Computed values

With r2SCAN+rVV10, we obtain for a shorted metal/AlN/metal structure ((0001)-oriented wurtzite film, Ru(0001) electrodes) (8 cation planes thick, hcp Ru strained to fit the film, abrupt single-domain model, with 1/3 N removed for each outermost cation at its top interface, polarized toward the top interface, at the interface that the polarization points away from) (remark: not checked against measurements) an interfacial N–Ru contact density (N in the film, Ru in the electrode) of 12.0 per nm², a closest N(film)···Ru(electrode) contact of 2.21 Å, a ⟨d⟩ of N(film)–Ru(electrode) contacts of 2.22 Å, an interfacial Al–Ru contact density (Al in the film, Ru in the electrode) of 16.0 per nm², a closest Al(film)···Ru(electrode) contact of 2.80 Å and a ⟨d⟩ of Al(film)–Ru(electrode) contacts of 2.91 Å.